Relaxed structures from a DFT study of Al on B's site next to B on N's site in BN (P63/mmc); at the measured lattice

They can include metastable forms, forms that only their symmetry keeps from distorting, and reference structures, such as a clean host or a free molecule. Many lattices were held, and may come from another functional. Learned potentials proposed many of the starting structures, and made any amorphous part.

A supercell with the defect (1 Al, 84 B and 83 N atoms, charge -2), relaxed in r2SCAN:
168
Lattice="-8.764 6.5056 -6.661 -8.764 6.5056 6.661 8.764 6.5056 -6.661" pbc="T T T"
N 0.011 11.682 -11.817
B -1.249 12.397 -11.804
N -1.247 13.843 -11.726
B 3.757 9.34 -8.302
N 2.509 10.062 -8.29
B -5.01 11.496 -8.288
B -2.504 11.482 -8.273
B 0.002 11.496 -8.287
N -6.264 12.227 -8.315
N -3.758 12.219 -8.309
N -1.251 12.219 -8.308
B -6.263 13.67 -8.325
B -3.757 13.661 -8.326
B -1.252 13.66 -8.326
N -5.01 14.388 -8.327
N -2.504 14.383 -8.324
B -5.008 15.835 -8.315
N -6.259 16.563 -8.337
B -6.262 9.334 -8.248
B -3.761 9.31 -8.188
B -1.248 9.31 -8.187
B 1.253 9.335 -8.247
N -5.015 10.059 -8.228
N -2.504 10.054 -8.19
N 0.006 10.059 -8.227
N -9.993 16.031 -5.264
N 3.75 5.176 -5.158
N 6.262 5.176 -5.208
B -8.761 16.735 -5.195
B -7.503 5.882 -5.068
B 2.5 5.881 -5.069
B 5.01 5.892 -5.144
N 5.008 7.337 -5.065
N -7.496 16.012 -5.077
N -6.25 5.159 -5.032
N -3.751 5.156 -4.983
N -1.252 5.156 -4.984
N 1.247 5.158 -5.033
B -5.002 5.88 -4.995
B -2.501 5.881 -4.977
B -0.001 5.878 -4.996
N -7.496 7.322 -5.028
N -4.999 7.321 -4.972
N -2.501 7.32 -4.952
N -0.004 7.32 -4.974
N 2.493 7.322 -5.029
B -8.748 8.044 -5.043
B -6.246 8.046 -5.002
B -3.748 8.042 -4.983
B -1.255 8.042 -4.983
B 1.243 8.045 -5.002
B 3.744 8.043 -5.043
B 6.263 8.07 -5.029
N -8.73 9.476 -5.028
N -6.238 9.489 -5.005
N -3.746 9.488 -4.978
N -1.256 9.487 -4.979
N 1.235 9.488 -5.005
N 3.727 9.475 -5.027
B -7.486 10.218 -5.014
B -4.991 10.213 -4.999
B -2.501 10.211 -4.988
B -0.012 10.212 -4.998
B 2.484 10.217 -5.014
N -7.453 11.664 -5.008
N -4.981 11.659 -5.009
N -2.501 11.658 -4.994
N -0.022 11.658 -5.009
B -6.224 12.389 -5.017
B -3.742 12.385 -5.005
B -1.26 12.385 -5.005
N -6.233 13.836 -5.027
N -3.745 13.831 -5.007
N -1.257 13.831 -5.007
B -7.497 14.561 -5.003
B -4.995 14.558 -5.017
B -2.501 14.556 -5.002
N -4.997 16.003 -5.007
B -6.255 16.725 -5.039
B -9.973 10.218 -4.925
B -8.7 12.397 -4.87
N -9.875 11.614 -4.773
N -8.723 13.857 -4.85
B -9.973 14.678 -4.631
Al -11.266 12.526 -4.163
B -11.267 14.36 -3.741
B -11.268 13.745 -2.062
N -11.268 12.187 -1.821
B -2.504 2.836 -1.651
N -7.509 5.721 -1.654
B -7.509 7.165 -1.665
N -8.763 7.882 -1.667
N -6.259 7.892 -1.669
N -3.756 7.896 -1.66
N -1.253 7.896 -1.659
N 1.25 7.892 -1.668
B -8.764 9.329 -1.655
B -6.261 9.339 -1.684
B -3.756 9.341 -1.681
B -1.252 9.341 -1.68
B 1.253 9.339 -1.684
N -7.513 10.057 -1.676
N -5.01 10.063 -1.709
N -2.504 10.065 -1.715
N 0.002 10.063 -1.709
B -15.015 11.508 -1.658
B -12.516 11.494 -1.671
B -10.02 11.494 -1.671
B -7.521 11.508 -1.657
B -5.012 11.508 -1.699
B -2.504 11.508 -1.716
B 0.003 11.508 -1.7
N -6.261 12.23 -1.668
N -3.757 12.232 -1.714
N -1.252 12.232 -1.715
B -3.756 13.677 -1.688
B -1.252 13.677 -1.689
N -5.005 14.4 -1.661
N -2.504 14.401 -1.684
B -0.002 2.835 -1.641
N -3.754 3.559 -1.642
N -1.254 3.559 -1.641
N 1.247 3.557 -1.629
B -6.257 5.001 -1.638
B -3.754 5.006 -1.627
B -1.254 5.005 -1.626
B 1.248 5.001 -1.638
N -5.006 5.727 -1.639
N -2.504 5.728 -1.628
N -0.003 5.727 -1.637
B -5.005 7.173 -1.648
B -2.504 7.175 -1.639
B -0.004 7.172 -1.647
B -11.268 9.323 -1.645
N -12.522 10.042 -1.627
N -10.014 10.042 -1.628
N -13.77 12.222 -1.623
N -8.766 12.223 -1.622
B -6.263 13.677 -1.632
N -15.034 14.398 -1.56
N -7.502 14.398 -1.559
B -13.759 13.684 -1.541
B -8.778 13.684 -1.54
N -12.541 14.391 -1.464
N -9.996 14.391 -1.463
N -3.774 9.525 1.395
B -2.502 10.224 1.409
B -5.006 10.23 1.464
B -7.542 5.883 1.644
N -7.533 7.329 1.634
B -8.771 8.052 1.644
N -6.271 9.506 1.582
B -7.512 10.218 1.621
N -2.501 3.004 1.714
B -3.794 3.712 1.735
N -6.313 5.157 1.652
B -6.27 8.055 1.657
N -11.265 9.495 1.67
N -8.769 9.497 1.653
B -12.516 10.219 1.667
B -10.015 10.218 1.666
B -5.067 5.89 1.789
N -5.044 7.351 1.809
N -3.891 5.108 1.885
B -3.795 8.172 2.028
N -7.511 5.724 4.992
B -7.51 7.172 5.028
N -8.767 7.895 4.999
